Computed values

the aqueous cleavage of the In-Sb bond of In(OH)2(H2O)-SbH2 (a cluster model of InSb) by water (3 further explicit waters, in pure water, hydrolysis) was studied in ωB97M-V/C-PCM//B3LYP-D4 (remark: this method missed its lab check; the change with temperature is unreliable; B3LYP-D4 and ωB97M-V disagree, so the saddle may be misplaced; the metal has fewer neighbors than in many solids, so may react far more easily than its film; the metal may hold too few waters; ωB97M-V's barriers on metals are below measured ones), where its log10 of the Eyring rate per bond in s⁻¹ (80 °C, in pure water) equals -4.7 and its log10 of the Eyring rate per bond in s⁻¹ (160 °C, in pure water) equals -2.6.